With PET-OMat-S (machine-learned potential), we obtain for Pb₂AuPdNa₂ (F222) an alloy formation enthalpy from the Fmmm parent compounds NaAuPb and NaPdPb of -6.871 meV per atom. With GGA-PBE, we obtain for Pb₄AuPd₃Na₄ (C222) (remark: doubtful: it includes the strain energy of another functional's geometry) an alloy formation enthalpy from the Fmmm parent compounds NaAuPb and NaPdPb of -3.693 meV per atom.